First-principles data

the second intermediate in the aqueous cleavage of the In-O bond of In(OH)2(H2O)-OSi(OH)3 (a cluster model of a silicate of In) by HF with H3O⁺ (3 further explicit waters, etchant at 1 mol/L, its parts already together, a path on which the metal first binds the new group; at this point: with the bond whole and a new group other than water on the metal) was studied in B3LYP-D4/C-PCM, where its distance between the central In and the leaving O equals 2.294 Å, its length of the new In-F bond equals 2.076 Å and its angle subtended at the central atom by the added group and the leaving group equals 87 °. An O atom (bonded to 1 In and 3 Zn; 2.79 Å from the defect) at interstitial H (charge -1; as H on metal; nearest metals Zn at 1.7 Å, Zn at 1.9 Å, Zn at 2.5 Å, Zn at 2.8 Å and Zn at 3.1 Å) in non-crystalline In–Ga–Zn oxide with [In]:[Ga]:[Zn] = 2:1:3 was studied in LAK on r2SCAN geometries (remark: such values missed their lab check; a learned potential made the glass; usually not the lowest form at this charge; includes a lasting rearrangement of the glass), where its C_Q(¹⁷O) equals 3.07 MHz.